{"formula": "SrBiSe2F", "case": "Ge substituting for Bi (Ge_{Bi}) in a sheet, 1 in 4", "xc": "r2SCAN", "remark": "doubtful", "work function φ [eV]": 5.33}
{"formula": "Sc5Co4Ga", "sg": "P4/mmm", "case": "(110) face, 4.4 Å film", "xc": "HSE06", "remark": "doubtful", "work function φ [eV]": 3.39}
{"formula": "tantalum dihydride", "case": "(111)-cut slab, about 10 Å thick", "xc": "vdW-DF3-opt2", "work function φ [eV]": 4.39}
{"formula": "Mg4Pt2Ga3", "case": "(100) film, about 14 Å thick (on the ordered crystal's own axes), with Li for the outermost Mg", "xc": "r2SCAN", "work function φ [eV]": 3.05}